[r2SCAN] LiPbI₃ (#147), (0001) face: ionization potential (IP) = 6.69 eV
[HSE06 with spin-orbit coupling] AgZn₂GaSe₄ (#121): calculated energy gap = 1.79 eV
[r2SCAN+U+rVV10] Mn₃PtO₈ (#166): E_f = -1.47 eV/atom
[r2SCAN] Co₁₃Pd₂ (#2): mass per unit volume = 9.31 g/cm^3, energy above the convex hull of competing phases = 45 meV/atom, cohesive energy Ec = 4.60 eV/atom, total density of states (TDOS) at EF = 0.80 per eV per atom